Compound, Case, Functional, Remark, Result
bare β-Si3N4(0001), "surface N atom (bonded to 2 Si, and to C of the adsorbate; 0.3 Å below the adsorbate-free surface's top heavy atom; one of 2 alike) beside reacted acetylacetone (enol) (split into C5H7O2 (on N and Si) and H (on N)), coverage 0.67 per nm²", r²SCAN+rVV10, "the surface is metastable, as it has a lower form; other products may be lower", smallest bond length d(N–Si) 1.70 Å; distance from N to its farthest bonded Si neighbor 1.71 Å; distance from surface N to the bonded C atom of the adsorbate 1.49 Å
pristine p(2×2)-reconstructed Si(100) with buckled dimers, "N atom (in H8NSi3; bonded to 3 Si) of reacted trisilylamine (split into H8NSi3 (on Si) and H (on Si)), at a coverage of 0.85/nm²", r²SCAN+rVV10, other products may be lower, smallest bond length d(N–Si) 1.70 Å; distance from N to its farthest bonded Si neighbor 1.76 Å; height above the topmost non-hydrogen atom of the adsorbate-free surface 2.5 Å
clean C54-TiSi2(001) slab, "N atom (bonded to 2 Si and 2 Ti of the surface) of reacted NO (split into N (on Si and Ti) and O (on Si and Ti)), at a coverage of 0.64/nm²", r²SCAN+rVV10, "the thin slab distorts; the surface is metastable, as it has a lower form; other products may be lower", d_min(N_ads–Si_surf) 1.73 Å; length of the longest bond from nitrogen to surface silicon 1.75 Å; d_min(N_ads–Ti_surf) 2.31 Å; length of the longest bond from nitrogen to surface titanium 2.46 Å; height above the topmost non-hydrogen atom of the adsorbate-free surface 0.8 Å